Computed values

| Formula | Symmetry | Case | Functional | Remark | Surface formation energy [J/m²] |
|---|---|---|---|---|---|
| Na3SbO4 | #13 | (011) surface | r2SCAN meta-GGA | - | 0.7 |
| Y2BiO2 | #38 | (100) surface | r2SCAN meta-GGA | perhaps lowered by a distortion | 0.7 |
| SrPdSi | P213 | (210) surface | r2SCAN meta-GGA | - | 1.1 |
| Ti2TaO5N | #109 | (100) surface | r2SCAN meta-GGA | - | 0.8 |
| Ti7In2Ga2B8 | P-3m1 | (0001) surface | r2SCAN meta-GGA | - | 0.2 |
| SrSn2Bi | R-3m | (0001) surface | r2SCAN+rVV10 | - | 0.5 |
| Ti6Co8Be15 | #225 | (210) surface | r2SCAN meta-GGA | - | 2.6 |
| hexagonal WSi2 | #180 | (0001) surface | r2SCAN+rVV10 | - | 2.3 |
| Ca3HfSnO7 | #26 | (110) surface | r2SCAN meta-GGA | - | 1.3 |
| ScMo3N6 | #193 | (11-20) surface | r2SCAN meta-GGA | - | 2.7 |
| CuBe11Se12 | #43 | (100) surface | r2SCAN meta-GGA | - | 0.1 |
| eta-MgZn2 | P63/mmc | (11-22) surface | r2SCAN meta-GGA | - | 1.0 |
| RhTa7Nb7ReO40 | #8 | (110) surface | r2SCAN meta-GGA | may be polar | 0.8 |
| Ta3WNi2 | #42 | (110) surface, no spin | r2SCAN meta-GGA | - | 3.0 |
| WPt3 | #166 | (0001) surface | r2SCAN meta-GGA | - | 1.3 |
| Li3Ga6N7 | #166 | (0001) surface | r2SCAN meta-GGA | may be polar | 1.8 |
| Ca3Sc8In3S16 | R-3m | (0001) surface | r2SCAN+rVV10 | - | 0.2 |
| Tl8HfMo6O24 | #12 | (010) surface | r2SCAN meta-GGA | - | 0.2 |
| BaAg2SiSe3S | Cm | (20-1) surface | r2SCAN+rVV10 | - | 0.5 |
| DySCl | Pmmn | (001) surface | r2SCAN+rVV10 | - | 0.1 |
| Na3ScF6 | #148 | (01-12) surface | r2SCAN+rVV10 | - | 0.5 |
| kesterite Cu2MgSnSe4 | - | (112) surface | r2SCAN meta-GGA | may be polar | 0.5 |
| Zn4GeTe5 | #156 | (11-22) surface | r2SCAN+rVV10 | perhaps lowered by a distortion | 0.5 |
| CdAlSbTe | #160 | (01-18) surface | r2SCAN+rVV10 | - | 0.6 |
| Fe3Si | #221 | (100) surface | r2SCAN meta-GGA | - | 2.4 |
| Sc2GeO5 | #2 | (010) surface | r2SCAN meta-GGA | - | 1.0 |
| Ti5Si5Se4S | #85 | (001) surface | r2SCAN meta-GGA | - | 0.1 |
| Ti4Ru7As6 | #229 | (111) surface | r2SCAN meta-GGA | - | 1.5 |
| Tm3Pt2Ga9 | Immm | (100) surface | r2SCAN meta-GGA | - | 1.3 |
| LiSiB | #187 | (0001) surface | r2SCAN meta-GGA | - | 0.7 |
| Y2C2Te | Pnma | (011) surface | r2SCAN+rVV10 | - | 1.1 |
| Rh5Cu | #123 | (001) surface | r2SCAN meta-GGA | - | 2.1 |